At the PBE level, the (010) surface of thallium gallium aluminum phosphide (TlGaAlP₃) (space group Imm2, #44) (8.0 Å thin film) shows a mean nearest-neighbour distance of 2.407 Å, a separation of the film's two opposite outermost atomic planes of 6.658 Å and a closest atom–atom distance of 2.340 Å.
According to PBE, perovskite LaLuO₃(001) (8.7 Å thin film) has a mean nearest-neighbour distance of 2.206 Å, a separation of the film's two opposite outermost atomic planes of 7.463 Å and a closest atom–atom distance of 2.098 Å.